{"formula": "cubic BiSnAg4", "sg": "F-43m, no. 216", "xc": "rev-vdW-DF2", "average DOS within approximately ±0.2 eV of the Fermi level [states/eV per atom]": 0.380}
{"formula": "cubic AlCoPtZr", "sg": "F-43m, no. 216", "xc": "rev-vdW-DF2", "remark": "not the ground state", "average DOS within approximately ±0.2 eV of the Fermi level [states/eV per atom]": 0.826, "mean carrier speed at the Fermi energy [10⁵ m/s]": 2.763, "spin polarization ratio near the Fermi energy [%]": -20.75, "largest local magnetic moment (spin contribution) [Bohr magnetons]": 1.160}
{"formula": "HfSnSe4", "sg": "C2/m", "xc": "r2SCAN+D3(BJ)", "average DOS within approximately ±0.2 eV of the Fermi level [states/eV per atom]": 0.157}
{"formula": "hexagonal PdSrAs", "sg": "P6_3/mmc, no. 194", "xc": "GAM", "average DOS within approximately ±0.2 eV of the Fermi level [states/eV per atom]": 0.800}